Ba2AuSi3 [Fmmm] by r2SCAN → Ba 5d partial density of states at the Fermi level per eV per Ba atom 0.23, Au 5d partial density of states at the Fermi level per eV per Au atom 0.021, Si 3p partial density of states at the Fermi level per eV per Si atom 0.12
Ag4Au5Ga [P-1] by r2SCAN → Ag 4d partial density of states at the Fermi level per eV per Ag atom 0.045, Au 5d partial density of states at the Fermi level per eV per Au atom 0.086, Ga 4s partial density of states at the Fermi level per eV per Ga atom 0.12, Ga 4p partial density of states at the Fermi level per eV per Ga atom 0.48
InGa5 [P4/mmm] by r2SCAN → In 5s partial density of states at the Fermi level per eV per In atom 0.13, In 5p partial density of states at the Fermi level per eV per In atom 0.22, Ga 4s partial density of states at the Fermi level per eV per Ga atom 0.12, Ga 4p partial density of states at the Fermi level per eV per Ga atom 0.25
Cr2Ni3Pt3 [Pmmm] by r2SCAN → Cr 3d partial density of states at the Fermi level per eV per Cr atom 1.10, Ni 3d partial density of states at the Fermi level per eV per Ni atom 1.57, Pt 5d partial density of states at the Fermi level per eV per Pt atom 0.58